Computed values

With RPBE, we obtain for a (10-10)-oriented Cd3Mg3S3SeTe2 surface in P31m (film 13.0 angstroms in thickness) a theoretical energy gap of 2.04 eV.

With HSE06@PBE, we obtain for a sheet of BiSbSeTe2 in C2/m (2-layer) a theoretical energy gap of 0.69 eV.